the Cu Σ5(210) GB with S substituting for Cu at the expanded site was studied in LDA (SIESTA, on a learned potential's structure, basis: double-ζ polarised, mesh ang: 28, reach ang: 12, transmission mesh ang: 130), where its area-specific resistance equals 0.804 fΩ m².